DFT results

DFT (r2SCAN) run on W4MoGe5Si5 (P1, No. 1), Ge-site As (As_{Ge}) (next to 2 Ge, 3 Si and 5 W), site fraction 1/10 finished: electronic density of states near the Fermi level (within about 0.4 eV) = 0.166 states/eV per atom
hybrid DFT (HSE06) run on Nb3CN2 (R32, No. 155), neutral N antisite on the C site (N_{C}), 48 atoms per supercell, pure elements as reference (remark: doubtful: it includes the strain energy of another functional's geometry) finished: formation energy = -1.31 eV
DFT (PBEsol) run on CdZnS2 (Cm, No. 8), Cd-site Ga (Ga_{Cd}) (site 1 of 2), site fraction 1/8 finished: substitutional energy = 0.98 eV
DFT (r2SCAN) run on Y2IrSi2(100) surface (P4/mbm, No. 127), film thickness 9.7 Å finished: surface energy per unit area = 1.57 J/m²
DFT (r2SCAN) run on In2Al5As7 (R3m, No. 160), In-site Zn (Zn_{In}) (site 1 of 2), site fraction 1/6 finished: substitutional energy = 0.52 eV
rVV10 run on AsPTe3 (C2/m, No. 12) finished: bulk modulus B = 38 GPa
hybrid DFT (HSE06) run on PtI3 (P321, No. 150) (remark: doubtful: it includes the strain energy of another functional's geometry) finished: enthalpy of formation = -0.10 eV atom⁻¹; vs experiment: Pt2I6 (phase not stated): formation enthalpy -168 kJ/mol
DFT (PBEsol) run on Sn7Ge2Si5 (Imm2, No. 44) (remark: doubtful: it relaxed to a cell whose proportions differ from the given one's by over 8%) finished: electronic density of states near the Fermi level (within about 0.4 eV) = 0.147 states/eV per atom